{"compound": "bare AlN(11-20)", "system": "reaction C3H8(g) → CH(CH3)2* + H* (dissociative adsorption; CH(CH3)2 goes to the Al atom and H to the N atom) at two bonded surface atoms (bare Al and bare N), lateral cell size 1.07 nm²", "method": "r2SCAN+rVV10", "length of the new C-Al bond in the product [Å]": 1.99, "length of the new H-N bond in the product [Å]": 1.02}